Calculated properties

Calculations on Mg4Te3S [P3m1, #156] with r2SCAN+rVV10 yield a total magnetic moment per atom of 0.0 μB per atom.
With HSE06+D3, we obtain for PF3 [P213, #198] a total magnetic moment per atom of 0.0 μB per atom.
Calculations on LiSi6C6 [P3m1, #156] with DFT (r2SCAN) yield a total magnetic moment per atom of 0.0 μB per atom.
With DFT (r2SCAN), we obtain for LiCuSb [P63mc, #186] a total magnetic moment per atom of 0.0 μB per atom.
Calculations on Mg4Pt3Cd [Im-3m, #229] with r2SCAN+rVV10 yield a total magnetic moment per atom of 0.0 μB per atom.
With DFT (r2SCAN), we obtain for Rb6ZnTl6Sn6 [R-3, #148] a total magnetic moment per atom of 0.0 μB per atom.
With hybrid DFT (HSE06), we obtain for Al2CS [I-42d, #122] a total magnetic moment per atom of 0.0 μB per atom.
With HSE06+D3, we obtain for (SF3)(BF4) [P63mc, #186] a total magnetic moment per atom of 0.0 μB per atom.